Simulation summary

- amorphous 4:2:3 indium-gallium-zinc oxide, In atom (neighbours O at 2.03, 2.13, 2.15, 2.20 and 2.21 Å; nearest metal Ga at 2.96 Å; 4.95 Å from the defect) at an O vacancy holding one H (charge 0; as H on metal; the missing O was bonded to 1 In, 1 Ga and 1 Zn; nearest metals Ga at 2.1 Å, Zn at 2.2 Å, In at 2.5 Å, Zn at 3.0 Å and Zn at 3.5 Å): LAK on r2SCAN geometries (remark: a learned potential made the glass; it may ionize in a larger cell; this form is never the stable one in HSE06) s-orbital spin population in the atom's PAW sphere 0.004 electrons, p component of the local spin magnetization in the PAW sphere 0.004 electrons, d-projected spin population within the atomic PAW sphere 0.004 electrons
- non-crystalline InGaZnO4, In atom (neighbours O at 2.07, 2.16, 2.18 and 2.31 Å; nearest metal Ga at 2.85 Å; 5.14 Å from the defect) with the most spin in its sphere at an O vacancy holding one H (charge 0; as H on metal; the missing O was bonded to 1 In, 1 Ga and 2 Zn; nearest metals Zn at 2.0 Å, Zn at 2.0 Å, Ga at 2.5 Å, In at 2.6 Å and Ga at 3.3 Å): LAK on r2SCAN geometries (remark: a learned potential made the glass; this form is never the stable one in HSE06) s-orbital spin population in the atom's PAW sphere 0.110 electrons, p component of the local spin magnetization in the PAW sphere 0.081 electrons, d-projected spin population within the atomic PAW sphere 0.006 electrons